Calculated properties

Within PBEsol, Sn<sub>4</sub>AsI<sub>2</sub>Br<sub>3</sub> [C2/m, no. 12] is found to have a bulk modulus of 20 GPa.

Within PBEsol, Ti3Ir2ZnGa2Al [Amm2] is found to have a bulk modulus of 169 GPa.

Within HSE06, half-Heusler HfPtGe is found to have a bulk modulus of 166 GPa.

Mg<sub>3</sub>Ru<sub>2</sub>Ag [P4/mmm, no. 123] was studied in PBEsol, where its bulk modulus equals 91 GPa.